{"compound": "Cu8Y3Zn3", "space_group": "Immm", "method": "r²SCAN", "orbital-resolved DOS at E_F for Y 4d (eV⁻¹ per Y atom)": 0.95, "orbital-resolved DOS at E_F for Cu 3d (eV⁻¹ per Cu atom)": 0.084, "orbital-resolved DOS at E_F for Zn 3d (eV⁻¹ per Zn atom)": 0.009}
{"compound": "AmCrS3", "space_group": "Pnma", "method": "r²SCAN", "orbital-resolved DOS at E_F for Cr 3d (eV⁻¹ per Cr atom)": 0.25, "orbital-resolved DOS at E_F for Am 6d (eV⁻¹ per Am atom)": 0.12, "orbital-resolved DOS at E_F for Am 5f (eV⁻¹ per Am atom)": 2.53, "orbital-resolved DOS at E_F for S 3p (eV⁻¹ per S atom)": 0.30}
{"compound": "Ga2Ti3Zn2", "space_group": "Cmmm", "method": "r²SCAN", "orbital-resolved DOS at E_F for Ti 3d (eV⁻¹ per Ti atom)": 0.98, "orbital-resolved DOS at E_F for Zn 3d (eV⁻¹ per Zn atom)": 0.017, "orbital-resolved DOS at E_F for Ga 4s (eV⁻¹ per Ga atom)": 0.007, "orbital-resolved DOS at E_F for Ga 4p (eV⁻¹ per Ga atom)": 0.11}
{"compound": "tantalum ditelluride", "space_group": "P6_3/mmc", "method": "r2SCAN+rVV10", "orbital-resolved DOS at E_F for Ta 5d (eV⁻¹ per Ta atom)": 1.16, "orbital-resolved DOS at E_F for Te 5s (eV⁻¹ per Te atom)": 0.011, "orbital-resolved DOS at E_F for Te 5p (eV⁻¹ per Te atom)": 0.19}